Simulation summary

According to HSE06 hybrid DFT, CuGePS in R3m, no. 160 has an E_form of -0.30 eV/atom.
At the WC level, CsCdSbP₂ in C2/m, no. 12 (remark: doubtful: it includes the strain energy of another functional's geometry) shows an E_form of -0.18 eV/atom.
At the MACE-MPA-0 (machine-learned potential) level, CsKCuBrCl₆ in P4/nmm, no. 129 shows an E_form of -1.12 eV/atom.
According to PET-OMat-S (machine-learned potential), Ti₂ZnN MAX phase has an E_form of -1.06 eV/atom.
At the HSE06 hybrid DFT level, MgY₂Zn₂Cd₂ in P1̄, no. 2 (P1̄ ordering, 29% unlike pairs) (remark: doubtful: it includes the strain energy of another functional's geometry) shows an E_form of -0.31 eV/atom.
According to DFT-LDA, MgSb4Te7 in P-3m1 (remark: doubtful: it includes the strain energy of another functional's geometry) has an E_form of -0.21 eV/atom.
At the RPA@PBEsol level, RuCo₃ in P6̄m2, no. 187 (remark: doubtful: it includes the strain energy of another functional's geometry) shows an E_form of 0.11 eV/atom.
According to rev-vdW-DF2, Hf₆Ga₂C in P4/mmm, no. 123 (remark: doubtful: it includes the strain energy of another functional's geometry) has an E_form of -0.40 eV/atom.